Computed values

At the GGA-PBEsol level, Mo6AlSi [Pm-3] shows a DOS within ~0.4 eV of EF of 0.480 states/eV per atom. According to PET-OMat-S (machine-learned potential), a Si_P center (site 2 of 2) in Ga3P2As [P3m1] (sublattice concentration 1/8) has an energy of substitution of 1.4 eV.